- Cu-Ni-Sn compound CuNiSn4 [#123]: r2SCAN formation energy -0.01 eV per atom
- BiAlPAs [#9]: r2SCAN formation energy -0.18 eV per atom
- YRhAuIn [Pmmm]: PBEsol formation energy -0.58 eV per atom
- SrPtSeO6 [#149]: r2SCAN formation energy -1.35 eV per atom
- Pd-Hg-Cu compound Pd2HgCu3 [#123]: BEEF-vdW formation energy -0.01 eV per atom
- Y-Au-Zn compound Y2Au2Zn [#65]: PET-MAD-S 1.6 (machine-learned potential) formation energy -0.73 eV per atom
- Cs2Na2HgSb2 [R-3m]: r²SCAN+D3(BJ) formation energy -0.46 eV per atom
- Pb3GeO4 [#107]: PBEsol+D3(BJ) (remark: doubtful: it includes the strain energy of another functional's geometry) formation energy -1.12 eV per atom
- RuTi3CN [Amm2]: r2SCAN formation energy -0.84 eV per atom
- FeCo3Sn8 [P422]: PBEsol formation energy -0.11 eV per atom
- SrCa2In2As4 [C2/m]: HSE06 formation energy -0.92 eV per atom
- La2ScZrP4 [P2/m]: HSE06 (remark: doubtful: it includes the strain energy of another functional's geometry) formation energy -1.68 eV per atom
- Hf-Ir-Cu compound HfIr2Cu [#123]: HSE06 formation energy -0.65 eV per atom
- La2AsTe [#123]: HSE06 (remark: doubtful: it includes the strain energy of another functional's geometry) formation energy -1.83 eV per atom
- Sc3Y2GaN6 [P-6m2]: MACE-MPA-0 (machine-learned potential) formation energy -1.45 eV per atom
- ruthenium nickel silicide (RuNi3Si2) [#99]: PBEsol formation energy -0.54 eV per atom
- Ta-W compound TaW5 [#164]: LDA formation energy -0.07 eV per atom
- Ti-Rh-Al compound TiRh4Al3 [#139]: HSE06 formation energy -1.29 eV per atom
- Sr4GeS5 [#79]: optB88-vdW formation energy -2.15 eV per atom
- V-Au compound V3Au5 [#38]: PET-OMat-S (machine-learned potential) formation energy 0.06 eV per atom
- Ba2TiPdO6 [Fm-3m]: PBEsol formation energy -2.40 eV per atom
- Y-Ru-Ga compound Y3Ru2Ga [#123]: GAM formation energy -0.33 eV per atom
- Cd2HfO4 [C2/m]: rSCAN (remark: doubtful: it includes the strain energy of another functional's geometry) formation energy -2.31 eV per atom
- Zr-Ti-Rh compound Zr2TiRh [#123]: LDA formation energy -0.40 eV per atom
- K2SCl4 [#139]: WC formation energy -1.22 eV per atom
- Pb3Sn2S3Se2 [R3m]: HSE06 formation energy -0.49 eV per atom
- HfVC [Fmmm]: r2SCAN formation energy -0.16 eV per atom
- calcium platinum phosphide (CaPtP) [#109]: MACE-MPA-0 (machine-learned potential) formation energy -1.16 eV per atom
- Mg-Sc-Co compound MgScCo4 [#216]: PET-OMat-S (machine-learned potential) formation energy -0.21 eV per atom
- Sc2Ga3AlN6 [Cmmm]: r2SCAN formation energy -0.95 eV per atom
- CuAgZnSiTe4 [#82]: PET-OMat-S (machine-learned potential) formation energy -0.17 eV per atom
- AgCuIn2Se4 [I-42m]: PET-OMat-S (machine-learned potential) formation energy -0.43 eV per atom